SnGe₁₁ (space group R3), neutral missing Sn atom (V_Sn), 48-atom simulation cell, Sn-rich chemical potentials by r²SCAN -> defect formation energy 2.7 eV
CdZn3Se4 (space group Pmm2), neutral Zn vacancy (site 1 of 2), 32-atom cell, from the pure elements by PBEsol -> defect formation energy 3.2 eV
Zn4S3Te (space group Amm2), neutral S vacancy (site 1 of 2), 32-atom cell, from the pure elements by PBEsol -> defect formation energy 3.0 eV
Cd4HgS2Se3 (space group Cm), neutral Se vacancy (next to 4 Cd), 30-atom cell, from the pure elements by r²SCAN -> defect formation energy 3.0 eV
Ga3AlAs2Sb2 (space group P1), neutral Ga-on-As antisite (next to 1 Al and 3 Ga), 32-atom cell, from the pure elements by r²SCAN -> defect formation energy 2.0 eV
Sn2Ge3S2Se3 (space group Cm), neutral Sn vacancy (next to 2 S and 4 Se), 50-atom cell, from the pure elements by PBEsol (remark: doubtful) -> defect formation energy 0.5 eV
filled β-Mn-type Mo₃Ni₂N, neutral missing Mo atom (V_Mo), 24-atom host supercell, chemical potentials taken from the elemental phases by LDA (remark: doubtful: it includes the strain energy of another functional's geometry) -> defect formation energy 3.0 eV
Zr2ZnN (space group P63/mmc), neutral Zn vacancy, 32-atom cell, from the pure elements by PET-MAD-S 1.6 (machine-learned potential) -> defect formation energy 1.8 eV
Be₁₂Mo (space group I4/mmm), neutral Mo-on-Be antisite defect (Mo_Be) (12-fold site), 52-atom simulation cell, Mo-rich chemical potentials by SevenNet-0 (machine-learned potential) -> defect formation energy 0.4 eV
RhCu₂Zn₅ (space group C2/m), neutral Rh-on-Zn antisite defect (Rh_Zn) (next to 4 Cu, 2 Rh and 6 Zn), 32-atom host supercell, chemical potentials taken from the elemental phases by PBEsol (remark: doubtful) -> defect formation energy 0.0 eV
H₃SBr (space group R3m), neutral missing H atom (V_H), 35-atom host supercell, chemical potentials taken from the elemental phases by rVV10 -> defect formation energy 1.1 eV
Ba₂IrPtGe (space group P4/nmm), neutral missing Ir atom (V_Ir), 30-atom host supercell, chemical potentials taken from the elemental phases by PET-OMAD-S (machine-learned potential) -> defect formation energy 1.1 eV
Nb₇Mo (space group P4/mmm), neutral missing Nb atom (V_Nb) (site 1 of 4), 32-atom simulation cell, Mo-rich chemical potentials by r²SCAN -> defect formation energy 3.0 eV
MgZr2N (space group R3m), neutral O interstitial, 28-atom cell, from the pure elements by r²SCAN+rVV10 -> defect formation energy -5.0 eV
Ba3Ti2PbO9 (space group Amm2), neutral Pb interstitial, 30-atom cell, from the pure elements by WC (remark: doubtful: it includes the strain energy of another functional's geometry) -> defect formation energy 7.7 eV
RuRhCo (space group I4mm), neutral missing Ru atom (V_Ru), 27-atom host supercell, chemical potentials taken from the elemental phases by HSE06 (remark: doubtful: it includes the strain energy of another functional's geometry) -> defect formation energy 0.7 eV